Task: estimate the SevenNet-l3i5+D3(BJ) (machine-learned potential) result for ZrS2O6 in P-3m1 (remark: without LO-TO splitting).
Answer: highest phonon wavenumber at q = 0 (without LO–TO splitting) 1068 1/cm

Q: What does GGA-PBEsol give for Hf$_2$Al in I4/mmm, tetragonal (remark: without LO-TO splitting)?
A: The highest phonon wavenumber at q = 0 (without LO–TO splitting) is 270 1/cm.